the lanthanum nickel iridium antimonide La$_{2}$NiIr$_{4}$Sb$_{3}$ (P$\bar{4}$m2, no. 115) was studied in r2SCAN, where its shortest Ir–Sb distance equals 2.56 Å, its shortest Ni–Ir distance equals 2.57 Å and its shortest La–Ir distance equals 3.32 Å.
Rb$_{3}$K(TeO$_{3}$)$_{2}$ (P$\bar{3}$m1, no. 164) was studied in r2SCAN, where its shortest Te–O distance equals 1.85 Å, its shortest K–O distance equals 2.66 Å and its shortest Rb–O distance equals 2.93 Å.